DFT results

formula & space group & system & functional & remark & specific surface energy [J m-2] \\
\hline
In$_3$Ga$_2$PAs$_4$(010) slab & #8 & 8.3 Å film & HSE06 hybrid DFT & - & 0.57 \\
Sc$_6$Ru$_5$Co(001) slab & #71 & 13.4 Å film & HISS & doubtful: it includes the strain energy of another functional's geometry & 2.18 \\
Ag$_2$Cu$_5$(101) slab & #139 & 8.2 Å film & PET-OMat-S (machine-learned potential) & - & 1.34 \\
BaCaGa & P4/nmm & (101) surface, 8.6 Å film & MACE-MPA-0 (machine-learned potential) & - & 0.41 \\